Within SOGGA, Ca6AgAuSn4 (space group I4/mmm) is found to have a computed band gap of 0.0 eV.
Within DFT (PBEsol), AgCuZr₂ (space group No. 123) is found to have a computed band gap of 0.0 eV.
GaNb (space group No. 63) ((010) plane strained biaxially by -0.5%) was studied in HSE06 hybrid DFT, where its computed band gap equals 0.0 eV.
AuInSc₂ (space group No. 123) (at 2 GPa) was studied in HISS, where its computed band gap equals 0.0 eV.
Within HSE12s, Cu₂NiSn₂ (space group No. 187) (in the PdCu₂Sn₂ lattice) is found to have a computed band gap of 0.0 eV.
Within WC, SeZn (space group No. 136) is found to have a computed band gap of 1.4 eV. Experiment gives SeZn (cubic, F-43m) a band gap of 2.6 eV.
K2PtCl6-type Cl₆Rb₂Ti was studied in HSE06 hybrid DFT, where its computed band gap equals 3.5 eV.
Within DFT (PBEsol), RbSbSn (space group No. 160) is found to have a computed band gap of 0.3 eV.
Within B3PW91, CdHgSe2 (space group Cm) (+1.5% biaxial strain in the (001) plane, other dimensions held) is found to have a computed band gap of 0.8 eV.
Al₃As₂P (space group No. 156) was studied in DD-r2SCANH, where its computed band gap equals 2.3 eV.
Within HSE06 hybrid DFT, SSb₂Y₃ (space group No. 164) is found to have a computed band gap of 0.0 eV.
Within HSE12s, CSi₅ (space group No. 44) (at 6 GPa) is found to have a computed band gap of 0.0 eV.
Within PBE0, Bi₂O₆Sr (space group No. 162) (at 12 GPa) is found to have a computed band gap of 3.7 eV. Experiment gives Bi2O6Sr (P-31m) at ambient pressure an optical gap of 2.0 eV (diffuse reflectance).
AlGa₃InSb₅ (space group No. 160) ((0001) plane strained biaxially by +2%) was studied in HSE06 hybrid DFT, where its computed band gap equals 0.3 eV.
Within revTPSS, RbCrS2 (space group R3m) (-2% biaxial strain in the (10-10) plane) is found to have a computed band gap of 1.4 eV.
Mg2In2O5 (space group R3m) (+1.5% uniaxial strain along [0001]) was studied in optB86b-vdW, where its computed band gap equals 1.5 eV.
1T-SiTe₂ (space group No. 164) ((0001) plane strained biaxially by -1.2%) was studied in HSE06 hybrid DFT, where its computed band gap equals 0.0 eV.
Within r2SCAN meta-GGA, Al₅As₂N₂P (space group No. 160) (at 2 GPa) is found to have a computed band gap of 0.0 eV.
h-BN (space group P63/mmc) (+3% shear strain between [11-20] and [1-100]) was studied in MS-B86bl, where its computed band gap equals 4.5 eV. Measurements on unstrained BN (h-BN, P63/mmc) find a band gap of 6.1 eV.
AuCa₂Cu (space group No. 123) was studied in r2SCAN+SOC, where its computed band gap equals 0.0 eV.
Ba₂FN₂ (space group No. 15) ((001) in-plane biaxial strain of +2%, no out-of-plane cell relaxation) was studied in rev-vdW-DF2, where its computed band gap equals 0.0 eV.
Within HSE06 hybrid DFT, Ag₂GePbSr (space group No. 5) is found to have a computed band gap of 0.0 eV.
Within HSE06 hybrid DFT, La3YC8 (space group Immm) is found to have a computed band gap of 0.0 eV.
AgAuNb (space group No. 67) was studied in HISS, where its computed band gap equals 0.0 eV.